DFT results

orthorhombic Rh3Al5 (Fmm2)
functional: rVV10
remark: doubtful: it includes the strain energy of another functional's geometry
formation energy: -0.64 eV per atom

MgHgTe2 (P3m1)
functional: PBEsol
volume: 34.0 Å³ per atom